Within DD-PBE0 on HSE06 geometries, the (La_Zr + v_O) complex in m-ZrO2 (charge +2, spin 1/2, on the O site with 3 Zr at a mean 2.09 Å, about C1 symmetry, nucleus: Zr with 6 O at 1.98 to 2.15 Å, 2.15 Å from the atom with the most spin) (remark: the isotropic part lacks core polarization) is found to have an axial ⁹¹Zr hyperfine coupling b (A∥ = a + 2b) of 0.30 MHz.
Within r²SCAN on HSE06 geometries, the (Al_Hf + W_Hf) complex in HfZrO4 (Pc, no. 7) (polar orthorhombic phase, Hf and Zr in alternate (001) planes, charge 0, spin 1/2, about C1 symmetry, nucleus: Zr with 7 O at 2.06 to 2.27 Å, 3.39 Å from the atom with the most spin) (remark: hardly checked against measurements for such a metal; the isotropic part lacks core polarization; in a test radical the isotropic part was over 25% off the all-electron value) is found to have an axial ⁹¹Zr hyperfine coupling b (A∥ = a + 2b) of -0.66 MHz.